When the aqueous equilibrium [Au(C6H5N3)(H2O)3]³⁺ ⇌ [Au(C6H5N3)(OH)(H2O)2]²⁺ + H⁺ (ligand, in any protonation state: benzotriazole) is calculated with LC-ωPBE-D3(BJ)/SMD//B3LYP-D4 with no outer waters and a literature proton hydration energy (remark: the same calculation in ωB97M-V/SMD missed its lab check; the method's mean absolute error on like measurements is 4.1 log units), the acid dissociation constant (pKa) at 25 °C is -16.2.

When the ionization of the monoanion [TeO(H3SiO4)(OH)4]⁻ to the dianion [TeO2(H3SiO4)(OH)3]²⁻ and H⁺ in aqueous media (ligand, in any protonation state: silicate) is calculated with PBE0-D3(BJ)/SMD//B3LYP-D4 with no outer waters and a literature proton hydration energy (remark: the same calculation in ωB97M-V/SMD missed its lab check; the method's mean absolute error on like measurements is 4.1 log units), the acid dissociation constant (pKa) at 25 °C is 16.1.